First-principles data

Calculations on ScCuAg4 (space group R3m) with PBEsol yield a volume of 16.9 Å³/atom.
With r2SCAN+D3(BJ), we obtain for Hf3Ti2S4Se6 (space group Cm) a volume of 22.8 Å³/atom.
Calculations on SrPbBaBN3 (space group I4/mmm) with PBEsol yield a volume of 18.5 Å³/atom.
With PBEsol, we obtain for AgPb2ClBr4 (space group C2/m) a volume of 27.0 Å³/atom.
With MACE-MPA-0 (machine-learned potential), we obtain for Sn8Bi2AsP3 (space group Pm) (remark: doubtful: it relaxed to a cell whose proportions differ from the given one's by over 8%) a volume of 26.5 Å³/atom.
Calculations on Ru4Co3NiAl8 (space group I4/mmm) with PET-OMat-S (machine-learned potential) yield a volume of 12.7 Å³/atom.
With PET-MAD-S 1.6 (machine-learned potential), we obtain for K2Li2HfSe4 (space group C2/m) a volume of 24.2 Å³/atom.
With r2SCAN+D3(BJ), we obtain for HfSnS4 (space group C2/c) a volume of 23.0 Å³/atom.